the study of adsorption in HSE06+D4 (starting from r²SCAN's structures) predicts that a (0001)-oriented surface of LiZrTiTaC$_2$S$_2$ (#186) has a ΔE$_{ads}$ of H (HSE06-D4) of 0.34 eV.
DFT (r2SCAN) gives PtVO4 (I41md) a site magnetic moment (max.) of 0.83 μ_B, a magnetization of 0.00 T and an energy of the lowest non-ferromagnetic order relative to the ferromagnetic state of -6 meV per magnetic atom.